Calculated properties

At the r2SCAN on HSE06 geometries level, Y on Al's site next to a vacancy of Al in wurtzite AlN in P63mc (charge -2, spin 1/2, about Cs symmetry, nucleus: N with 4 Al at 1.88 to 1.91 Å, 2.88 Å from the atom with the most spin, mean of 2 alike) (remark: in a test radical the isotropic part was over 25% off the all-electron value) shows an a_iso(¹⁴N) of 4.25 MHz and a nitrogen-14 anisotropic hyperfine parameter (A∥ − a)/2 of 1.87 MHz.